Computed values

GGA-PBEsol gives the junction of face-centered cubic copper (111) and hexagonal close-packed ruthenium (10-10) (stacking from bottom to top, 10:5 coincidence cell, strain ≤ 1.8%, close-packed rows rotated by 19° from one crystal to the next) (remark: the same calculation in r2SCAN missed its lab check; an idealized interface) a work of adhesion (between the lower Cu and the upper Ru) of 3.63 J/m².